When the third transition state in the aqueous oxidation of the Ga-Sb bond of Ga(OH)2(H2O)-SbH2 (a cluster model of GaSb) by Br2 (3 further explicit waters, etchant at 1 mol/L, multistep oxidation; at this point: Ga-Sb breaks) is calculated with B3LYP-D4/C-PCM, the Ga-Sb distance (bond to the leaving group) is 3.112 Å and the magnitude of the imaginary frequency is 66 cm-1.